DFT results

2H-MoS2 in P63/mmc, C on S's site next to interstitial H, 2H polytype, at the measured lattice, charge -1, C3v symmetry, local vibrational mode: the 3rd highest of 5 | HSE06 | wave number within the harmonic approximation: 638 cm^-1
initially bare GaN(10-10), after replacing 4.1 N per nm² by 3 Cl each, reaction N(surface) + 3 HCl(g) → 3 Cl(surface) + NH3(g), 0.99 nm² cell | RPBE//r²SCAN+rVV10 (remark: not checked against measurements; a rebuilt layer, which a real surface needn't reach) | integral reaction energy at this coverage, averaged from zero coverage: -2.47 eV | mean reaction energy between 3.0 nm⁻² and this coverage: -1.66 eV
gas-phase dissociative electron attachment e⁻ + CuCp(PMe3) → Cu(PMe3) + Cp⁻ | ωB97M-V//ωB97X-D3(BJ) (remark: not checked against measurements) | thermochemical reaction threshold ΔE(0 K): 1.94 eV
CH$_{3}$OH* → CH$_{3}$O* + H* on EtCp-precovered Ru(0001) (1.9 EtCp/nm²), surface cell area 1.59 nm² | harmonic transition-state theory on rev-vdW-DF2 (remark: this method missed its lab check on clean surfaces' barriers) | 200 °C forward rate constant, log10(k/s⁻¹): 7.5 | 300 °C forward rate constant, log10(k/s⁻¹): 8.3 | 400 °C forward rate constant, log10(k/s⁻¹): 8.8 | common logarithm of the rate constant of the back reaction in s⁻¹ per site, at 300 °C and unit coverages: 2.5